Relaxed structures from a DFT study of the aqueous cleavage of the Sn-O bond of Sn(OH)2F-OSn(OH)3 (a cluster model of SnO2) by OH⁻; 3 further explicit waters, hydrolysis

They can include metastable forms and fragments. Learned potentials proposed many of the starting structures.

The reactants' complex (1 F, 12 H, 10 O and 2 Sn atoms, charge -1, singlet), relaxed in B3LYP-D4 in a continuum of water:
25
pbc="F F F"
O 1.062 0.017 -1.761
Sn -0.027 -1.606 -1.076
O 1.341 -2.852 -1.947
O -1.422 -1.515 -2.558
O -1.082 -0.123 0.082
Sn -0.632 1.578 1.284
O 0.8 0.401 2.17
O -0.039 3.172 2.395
F -2.026 0.906 2.591
O 0.913 2.014 -0.239
O 1.297 -1.64 0.736
O -1.964 2.695 0.229
O -1.137 -3.052 -0.166
H 1.968 -0.239 -1.993
H 1.103 -3.776 -1.775
H -1.183 -0.83 -3.2
H 1.58 0.92 2.422
H -0.567 3.956 2.177
H 0.685 2.791 -0.776
H 1.026 1.217 -0.901
H -1.989 -0.426 0.248
H 2.239 -1.679 0.505
H -2.362 2.165 -0.479
H -0.748 -3.282 0.691
H 1.167 -0.814 1.339
